Computed values

Task: estimate the r²SCAN ΔSCF result for a C–Cl defect pair (C_Si–Cl_i) in c-elemental silicon (charge -1, atom: C with 3 Si at 1.89 to 1.90 Å, part of the defect) (remark: such values missed their lab check; one k-point can split like atoms by about 0.3 eV).
Answer: core-level C 1s binding-energy shift (relative to C on Si's site at charge 0) -2.32 eV, initial-state part of the C 1s shift (relative to C on Si's site at charge 0) -2.02 eV and final-state (screening) part of the C 1s shift (relative to C on Si's site at charge 0) -0.30 eV

Task: estimate the optB88-vdW//rev-vdW-DF2 result for the dissociation of adsorbed CH3CH(CH3)CH3 into adsorbed CH3C(CH3)CH3 and H on Ru(0001) (remark: the same calculation in rev-vdW-DF2 missed its lab check).
Answer: activation barrier from the adsorbed reactant 0.91 eV and energy of the transition state relative to the gas-phase reactant 0.29 eV

Q: What does HSE06 hybrid DFT give for Y on Al's site in α-Al2O3 in R-3c (charge +1, spin 1/2, about C1 symmetry, nucleus: O with 3 Al at 1.88 to 1.99 Å, with the most spin)?
A: The principal ¹⁷O hyperfine value (smallest in size) is 60.5 MHz, the principal ¹⁷O hyperfine value (middle in size) is 60.7 MHz, the principal ¹⁷O hyperfine value (largest in size) is -254 MHz and the core-polarization part of the isotropic ¹⁷O hyperfine coupling is 88.4 MHz.

Q: What does r²SCAN+rVV10//rev-vdW-DF2 give for CHC* on Al-terminated Al3Ti(110) (remark: the same calculation in rev-vdW-DF2 missed its lab check)?
A: The formation energy (against CH4(g) and H2(g)) is 3.30 eV.

Q: What does r²SCAN + Boltzmann transport with a constant mean free path give for SrNbO3 in No. 62 (r2SCAN cell and atomic positions, with b > c > a) (remark: not checked against measurements)?
A: The transverse orbital magnetoresistance Δρ/ρ (averaged over three axes, with field times mean free path at 100 T nm) is 0.49 %, the transverse orbital magnetoresistance Δρ/ρ (averaged over three axes, with field times mean free path at 1000 T nm) is 13 %, the longitudinal orbital magnetoresistance Δρ/ρ (averaged over three axes, with field times mean free path at 100 T nm) is 0.23 % and the longitudinal orbital magnetoresistance Δρ/ρ (averaged over three axes, with field times mean free path at 1000 T nm) is 6.7 %.

Q: What does r²SCAN on HSE06 geometries give for C on N's site in wurtzite AlN in P63mc (charge +1, spin 1, about C1 symmetry, nucleus: Al with 3 N at 1.84 to 1.87 Å and 1 C at 2.04 Å, 2.04 Å from the atom with the most spin) (remark: the isotropic part lacks core polarization)?
A: The isotropic ²⁷Al hyperfine coupling a is -9.64 MHz and the axial ²⁷Al hyperfine coupling b (A∥ = a + 2b) is 5.89 MHz.

Q: What does rev-vdW-DF2 give for an adlayer of MoCp on Si-terminated hexagonal MoSi2(10-11) (1.07 nm² of surface per periodic cell) (remark: not checked against measurements; the surface itself rearranges; at best metastable in rev-vdW-DF2)?
A: The mean formation energy per adsorbate (3.7 per nm², against Mo(s), CH4(g) and H2(g)) is 4.63 eV.

Q: What does r²SCAN+rVV10 give for Sb_5 cluster on monolayer WS2 (lowest-energy structure found, unreacted with the surface) (remark: this method missed its lab check)?
A: The binding energy per atom against isolated adatoms (positive if bound) is 2.03 eV, the energy to detach one atom as an isolated adatom is 1.45 eV, the binding energy per atom against free atoms (positive if bound) is 2.26 eV and the energy to split into adsorbed clusters of 3 and 2 atoms is 2.39 eV.

Task: estimate the r²SCAN ΔSCF on r²SCAN+rVV10 geometries result for a C atom (in C4H10Al; bonded to 2 H, C and Al; C-C 1.53 Å, C-Al 2.01 Å) of the adsorbed product of the step O-H* + AlEt3 → O-AlEt2* + C2H6 on hydroxylated (-111) surface of monoclinic HfO2 with 2.3 terminal and 2.3 bridging OH groups per nm² (surface coverage 0.76 nm⁻²) (remark: not checked against measurements; the product may have lower forms).
Answer: core-level C 1s binding-energy shift (relative to C bonded to 2 H, C and Al in gaseous AlEt3) -0.78 eV, initial-state part of the C 1s shift (relative to C bonded to 2 H, C and Al in gaseous AlEt3) 0.35 eV and final-state (screening) part of the C 1s shift (relative to C bonded to 2 H, C and Al in gaseous AlEt3) -1.13 eV

Task: estimate the RPBE-D3//r²SCAN+rVV10 result for NH2 adsorbed on germanium (100)-(2×1) with one OH and one H on every dimer, the OH groups lined up on the same side of the row (coverage 0.78 per nm², reacted: NH3 (with H from the surface, unbound)) (remark: not checked against measurements; other products may be lower).
Answer: reactive adsorption energy from the gas (negative if exothermic) -2.42 eV

Task: estimate the GGA-PBEsol result for rock-salt MgO with 4 Be for Mg in 16 formula units (one quasi-random cell, (001) film at -2% biaxial strain, space group P1) (remark: not checked against measurements).
Answer: lowest zone-center optical phonon (32-atom cell, no LO-TO splitting) 168 cm-1 and highest zone-center optical phonon (32-atom cell, no LO-TO splitting) 969 cm-1

Q: What does PBEsol ΔSCF on r²SCAN+rVV10 geometries give for a surface Ir atom (bonded to H and 9 Ir; 0.1 Å above the adsorbate-free surface's top heavy atom) beside intact adsorbed GaMe3 on bare Ir(111) (coverage 0.98 per nm²) (remark: its lab check passed, but had no case like this; at best metastable, as a reacted form is lower)?
A: The core-level Ir 4f7/2 binding energy (from the Fermi level, calibrated to one measured line) is 60.54 eV and the core-level Ir 4f7/2 binding-energy shift (relative to the substrate's own line) is -0.27 eV.

Task: estimate the r²SCAN + transition-state theory result for the V_O-2H complex in a-InGaZnO with In:Ga:Zn = 3:1:2 (site average) (remark: a learned potential made the glass; not checked against measurements; in r2SCAN it would probably ionise first at some sites).
Answer: log10 of the lowest-barrier hop's rate per second (charge 0, H moves among the metals, at 100 °C) 1.9, log10 of the lowest-barrier hop's rate per second (charge 0, H moves among the metals, at 250 °C) 4.9 and log10 of the lowest-barrier hop's rate per second (charge 0, H moves among the metals, at 400 °C) 6.6

Task: estimate the DLPNO-CCSD(T)/CBS//B3LYP-D4 plus ωB97M-V/SMD solvation result for Si-Ge bond breaking by F⁻(aq) in SiGe modeled as a SiHF2-GeH3 cluster (associative pathway, 3 additional explicit waters, etchant concentration 1 mol/L) (remark: this method missed its lab check).
Answer: Gibbs energy of the reactant complex relative to the separated reactants (25 °C) 49.3 kJ/mol, Gibbs energy of the first intermediate relative to the separated reactants (adduct, 25 °C) -9.1 kJ/mol, Gibbs energy of the second intermediate relative to the separated reactants (adduct, 25 °C) 26.1 kJ/mol, Gibbs energy of the third transition state relative to the separated reactants (Si-Ge breaks, 25 °C) 35.2 kJ/mol, Gibbs energy of the third intermediate relative to the separated reactants (with the bond broken and a new group on the center, 25 °C) 14.8 kJ/mol and Gibbs energy of the product complex relative to the separated reactants (25 °C) -113.4 kJ/mol

Q: What does r²SCAN+rVV10 give for an otherwise bare In2O3(111) slab in the bixbyite structure carrying 0.6 adsorbed HF per nm² (simulation cell with a 1.78 nm² cross-section parallel to the surface)?
A: The mean Bader charge before the modification (surface In bonded to 1 F of the added atoms) is 1.90 e, the mean Bader charge after the modification (surface In bonded to 1 F of the added atoms) is 1.99 e, the mean length of the intact back bonds to O before the modification (surface In bonded to 1 F of the added atoms) is 2.152 Å and the mean length of the intact back bonds to O after the modification (surface In bonded to 1 F of the added atoms) is 2.195 Å.

Task: estimate the ωB97X-D3(BJ) result for the gas-phase protolysis Pt(acac)2 + HCOOH → Pt(HCOO)(acac) + Hacac (Hacac: acetylacetone (enol), acac: acetylacetonate).
Answer: Pt-O distance (new bond in the first product) 2.07 Å, Pt-O Mayer bond order (new bond in the first product) 1.05, Hirshfeld charge on the Pt in the first product 0.36 e, H-O distance (new bond in the second product) 1.01 Å and H-O Mayer bond order (new bond in the second product) 0.86

Q: What does r2SCAN meta-GGA give for Ru on a Cu site at the Σ5 (310)[001] symmetric tilt grain boundary of θ-phase CuAl2 (solute coverage of one atom per 0.91 nm²) (remark: not checked against measurements)?
A: The segregation energy from a substitutional site in bulk CuAl2 (negative if bound) (most stable site) is -0.01 eV.

Task: estimate the DD-PBE0 on r²SCAN geometries result for interstitial Ga in amorphous InGaZnO4 (Fermi level at the middle of the band gap) (remark: not checked against measurements; a learned potential made the glass).
Answer: most stable charge state 3 e

Task: estimate the rev-vdW-DF2 result for the elementary step *H2O + *O → 2 *OH on the Si-terminated (110) surface of Mo5Si3 (remark: this method missed its lab check).
Answer: activation barrier from the separately adsorbed reactants 0.42 eV

Task: estimate the B2GP-PLYP-D3(BJ)//ωB97X-D3(BJ) result for dissociative electron capture by InCl2(NC4H8) in the gas phase giving InCl2 + NC4H8⁻ (ligand: pyrrolidino) (remark: not checked against measurements).
Answer: thermochemical threshold energy at 0 K 1.84 eV

Q: What does HSE06 ΔSCF on r²SCAN+rVV10 geometries give for a surface O atom (bonded to Si, and to Si of the adsorbate; 0.1 Å above the adsorbate-free surface's top heavy atom) beside the adsorbed product of the step O-SiH2(NEt2)* + H → O-SiH(NEt2)* + H2 (earlier: SiH2(NEt2)2 binds at O-H and loses NEt2 as HNEt2) on α-cristobalite SiO2(101) with 4.9 single silanols per nm² (coverage 0.61 per nm²) (remark: its lab check passed, but had no case like this; the product may have lower forms)?
A: The core-level O 1s binding energy (from the vacuum level of the adsorbate-free surface, calibrated to one measured line) is 537.75 eV and the core-level O 1s binding-energy shift (relative to the substrate's own line) is -0.20 eV.

Q: What does ωB97M-V//ωB97X-D3(BJ) give for the gas-phase dissociative electron attachment e⁻ + MoCl3(PMe3)2 → MoCl2(PMe3)2⁻ + Cl (remark: not checked against measurements; a ground state's spin is unsure)?
A: The thermochemical threshold energy at 0 K is 3.01 eV.

Q: What does rev-vdW-DF2 give for Si-terminated PtSi(011) with adsorbed cyclo[CH2CH2CHCHCH] (axes b < a < c)?
A: The net Bader charge on the adsorbate is -1.17 e, the work function change on adsorption (one adsorbate per 1.58 nm²) is -0.46 eV and the highest harmonic wavenumber of the adsorbate is 3019 cm-1.

Task: estimate the r²SCAN+rVV10 result for SiCl4 adsorbed on β-Si3N4(0001) with 6.0 Si-H and 6.0 NH per nm² (coverage 0.67 per nm², intact).
Answer: deformation energy of the surface 0.00 eV, deformation energy of the adsorbate 0.00 eV, interaction energy of the deformed adsorbate and surface -0.38 eV, nonlocal dispersion term of the adsorption energy -0.28 eV, zero-point energy change on adsorption 0.01 eV and highest harmonic wavenumber of the adsorbate 616 cm-1